Calculated properties

hexagonal FeTa<sub>6</sub>P<sub>2</sub> (P-62m, no. 189), [1-100], [11-20] shear strain component = +2.25%
functional: HSE12s+SOC
computed bandgap energy: 0.00 eV

orthorhombic Pt<sub>2</sub>MgSi<sub>2</sub> (Cmcm, no. 63)
functional: DFT-r2SCAN
average volume per atom: 16.4 Å^3/atom

monoclinic RuTl<sub>2</sub>Cl<sub>2</sub>Br<sub>4</sub> (C2/m, no. 12), -2.25% (010) biaxial strain
functional: DFT-r2SCAN
average volume per atom: 28.5 Å^3/atom

tetragonal ZnNa<sub>2</sub>SiSe<sub>4</sub> (I-4, no. 82), external pressure of 6 GPa
functional: DFT-r2SCAN
directionally averaged hole effective mass (harmonic mean): 0.493 m_0

WBO4 (I-4)
functional: DFT-r2SCAN
optical reflectance for 589 nm light: 7.586 %
index of refraction at 589 nm: 1.753
extinction coefficient at 589 nm: 0.094
index of refraction at 193 nm: 1.656
extinction coefficient at 193 nm: 0.932

elpasolite CoKCs<sub>2</sub>F<sub>6</sub>
functional: SCAN
net magnetization: 0.40 μB/atom

Pd2SbTe3 (P-3m1)
functional: PET-OMat-S (machine-learned potential)
C<sub>44</sub>: 26.47 GPa
Hill-averaged Poisson ratio: 0.316
longitudinal acoustic velocity (polycrystalline average): 3.244 km s⁻¹
transverse sound velocity v<sub>t</sub> of the polycrystalline aggregate: 1.684 km s⁻¹
Debye temperature from elastic constants: 191.8 K

magnesium chloride, atomically thin sheet, biaxially strained in plane by +0.5%
functional: PET-MAD-S 1.6 (machine-learned potential)
elastic strain energy: 0.309 meV/atom
mean in-plane stress (σ<sub>xx</sub> + σ<sub>yy</sub>)/2 (negative in compression): 0.255 N/m